r2SCAN ΔSCF on r2SCAN+rVV10 geometries run on hydroxylated α-Al2O3(0001), with 5.1 terminal OH and 5.1 bridging OH per nm², surface Al atom (bonded to 4 O, and to N of the adsorbate; 1.6 Å below the adsorbate-free surface's top heavy atom) beside intact adsorbed aniline, coverage 0.73 per nm² (remark: its calibration, in a metal, may not carry over; at best metastable, as a reacted form is lower; a bond of the surface opens) finished: core-level Al 2p3/2 binding energy (from the vacuum level of the adsorbate-free surface, calibrated to one measured line) = 80.34 eV
RPBE ΔSCF on r2SCAN+rVV10 geometries run on Al(111) (clean surface), surface Al atom (bonded to 7 Al, and to Cl and Ta of the adsorbate; 0.3 Å above the adsorbate-free surface's top heavy atom) beside intact adsorbed TaCl5, coverage 0.91 per nm² (remark: its lab check passed, but had no case like this) finished: core-level Al 2p3/2 binding energy (from the Fermi level, calibrated to one measured line) = 73.14 eV, core-level Al 2p3/2 binding-energy shift (relative to the substrate's own line) = 0.50 eV